Within vdW-DF3-opt1, the (110) surface plane of BaB$_{6}$ in Pm$\bar{3}$m (9.0-Å-thick slab) is found to have a vacuum work function of 4.76 eV. Experiment gives BaB6 (Pm-3m) a work function of 3.45 eV (Richardson work function, thermionic emission).

Within GGA-PBEsol, Sc$_{2}$AuAg$_{3}$ in P4mm is found to have a density of electronic states g(E) within roughly 0.4 eV on either side of the Fermi level of 0.375 states/eV per atom.

S substituting for N in Li3N in P6/mmm (1 in 8) was studied in GGA-PBEsol (remark: doubtful: the moment doesn't fit the electron count, so bands are partly filled on this k-mesh), where its total magnetic moment per cell equals 0.704 μ_B and its maximum local spin moment equals 0.010 μ_B.

A tellurium dopant on a chlorine site (Te$_{\mathrm{Cl}}$) (2-fold site) in Cd$_{3}$AsCl$_{2}$Br in Pm (1-in-8 replacement) was studied in r²SCAN, where its total magnetic moment per cell equals 1 μ_B and its maximum local spin moment equals 0.567 μ_B.

A gallium dopant on a germanium site (Ga$_{\mathrm{Ge}}$) in Sr$_{2}$Au$_{4}$Al$_{3}$Ge in P$\bar{4}$m2 (1-in-4 replacement) was studied in GGA-PBEsol, where its substitution energy E$_{sub}$ equals -0.29 eV.

Within PET-MAD-S 1.6 (machine-learned potential), a palladium dopant on a silver site (Pd$_{\mathrm{Ag}}$) (site 1 of 2) in Ag$_{4}$Al$_{5}$ in P$\bar{1}$ (1-in-16 replacement) is found to have a substitution energy E$_{sub}$ of -1.38 eV.

Within GGA-PBEsol, the (101) surface plane of U$_{2}$Cu$_{4}$As$_{5}$ in I4/mmm (11.7-Å-thick slab) is found to have a mean nearest-neighbour distance of 2.543 Å, a film thickness (nucleus to nucleus) of 10.66 Å and a smallest interatomic separation of 2.321 Å.

ScPt$_{2}$In in P4/mmm was studied in PET-MAD-S 1.6 (machine-learned potential), where its G$_{VRH}$ equals 32.43 GPa, its E$_{VRH}$ equals 90.04 GPa, its elastic tensor component C$_{11}$ equals 153.4 GPa, its elastic tensor component C$_{12}$ equals 137.9 GPa, its elastic tensor component C$_{13}$ equals 114.4 GPa and its elastic tensor component C$_{33}$ equals 167.7 GPa.

Within r²SCAN, an indium dopant on a gallium site (In$_{\mathrm{Ga}}$) in Ga$_{2}$Si$_{2}$O$_{7}$ in C2/m (1-in-8 replacement) is found to have an a of 6.325 Å, a lattice parameter b of 8.123 Å, a cell length c of 4.657 Å, a ⟨d⟩ from the doped site to its 6 NNs of 2.223 Å and a ΔV/V (per-atom volumes) of 1.327 %.

Within r²SCAN, the (110) surface plane of In$_{2}$SbBi in I$\bar{4}$2d (9.4-Å-thick slab) is found to have a surface formation energy of 0.38 J m-2.

LuHOS in P2$_{1}$/m was studied in SevenNet-l3i5 (machine-learned potential), where its formation energy per atom equals -2.05 eV/atom.

Pt substituting for Sn in A15 Nb3Sn in Pm-3n (1 in 8) was studied in HISS, where its density of electronic states g(E) within roughly 0.4 eV on either side of the Fermi level equals 0.820 states/eV per atom.